## amorphous In-Ga-Zn-O (In:Ga:Zn = 3:2:1), In atom (neighbours O at 2.04, 2.06, 2.07 and 2.07 Å; nearest metal Ga at 3.27 Å; 5.02 Å from the defect) at an O vacancy (charge +1; the missing O was bonded to 1 In, 1 Ga and 1 Zn; nearest metals Ga at 1.9 Å, Zn at 2.5 Å, In at 2.6 Å, In at 3.1 Å and Ga at 3.4 Å)
HSE06 on r²SCAN geometries results
remark: a learned potential made the glass; it may ionize in a larger cell; this form is never the stable one in HSE06
atomic s spin population ρs in the PAW sphere: 0.006 electrons
p spin population ρp inside the atom's PAW sphere: 0.003 electrons
spin-up minus spin-down d occupation in the atom's PAW sphere: 0.001 electrons